Simulation summary

optB88-vdW predicts that Al2La2O2Se3S (No. 26) (remark: doubtful: it includes the strain energy of another functional's geometry) has a formation energy of -2.38 eV/atom. r2SCAN predicts that Si7C (No. 38) ([100]–[001] shear strain: +1.12%) has a density of states within about 0.2 eV of the Fermi level of 0.061 states/eV per atom, an energy relative to the unstrained cell of 0.589 meV/atom and a shear stress of 0.949 GPa. MS-PBEl gives Cu3Si2 (No. 166) a formation energy of 0.11 eV/atom. DD-r2SCANH predicts that MgRbSbCl6 (No. 149) (lattice parameters set to RbMgSbBr6 values) has a calculated smallest direct gap of 6.015 eV. LDA gives SnCo2Mn (No. 225) (biaxial ε∥ = -1.5%, (001) plane) a density of states within about 0.2 eV of the Fermi level of 0.398 states/eV per atom, a mean Fermi velocity of 4.497 10⁵ m/s, a spin polarisation near the Fermi level of 43.73 %, a largest spin moment on one atom of 2.980 μB, an energy relative to the unstrained cell of 4.140 meV/atom and a mean in-plane stress, positive in tension of -3.546 GPa. As measured, unstrained SnCo2Mn (L2_1, Fm-3m) has an ordered moment of 3.6 μB (for Mn). LDA predicts that D03 AlFe3 (remark: doubtful: the run may have ended in a false, metastable or unconverged electronic or spin state) has a volume of 10.6 Å³/atom. r2SCAN gives SnNi2Zr2 (No. 65) (biaxial ε∥ = +0.75%, (010) plane) (remark: without LO-TO splitting) a highest zone-center phonon frequency of 247 cm-1. PET-OMAD-S (machine-learned potential) gives In2NAs (P-4m2) (-2.4% biaxial strain in the (001) plane) an energy relative to the unstrained cell of 6.375 meV/atom and a mean in-plane stress, positive in tension of -1.841 GPa. rev-vdW-DF2 predicts that Ru2HfGe (No. 225) has a volume of 15.3 Å³/atom. PBEsol predicts that PtZr2Si2 (No. 127) has a phonon-limited resistivity at 300 K of 90.5 μΩ cm. r2SCAN predicts that Na2K2SiO4 (No. 12) has a lowest optical phonon at the zone centre (negative if imaginary) of -326.3 cm⁻¹. HSE06 gives cubic NbBaO3 a lowest optical phonon at the zone centre (negative if imaginary) of 134.4 cm⁻¹.